Computed values

When a surface Si atom (bonded to Cl, Si and 2 Ge, and to N of the adsorbate; 1.9 Å below the adsorbate-free surface's top heavy atom) beside intact adsorbed aniline on Si$_{0.5}$Ge$_{0.5}$(100)-2×1 with 1 ML of Cl (one on every dimer atom) (adsorbed at an areal density of 0.82/nm²) is calculated with PBEsol ΔSCF on r²SCAN+rVV10 geometries (remark: one random arrangement of the alloy), the core-level Si 2p3/2 binding energy (from the vacuum level of the adsorbate-free surface, calibrated to one measured line) is 106.49 eV and the core-level Si 2p3/2 binding-energy shift (relative to the substrate's own line) is 1.12 eV.
When a surface Si atom (bonded to 4 Ni and Si, and to C of the adsorbate; level with the adsorbate-free surface's top heavy atom; one of 2 alike) beside intact adsorbed pyrrole on pristine (010) facet of Pnma NiSi (smallest lattice constant b) (adsorbed at an areal density of 0.89/nm²) is calculated with RPBE ΔSCF on r²SCAN+rVV10 geometries (remark: its lab check passed, but had no case like this; the thin slab distorts; the surface is metastable, as it has a lower form), the core-level Si 2p3/2 binding energy (from the Fermi level, calibrated to one measured line) is 99.36 eV and the core-level Si 2p3/2 binding-energy shift (relative to the substrate's own line) is -0.32 eV.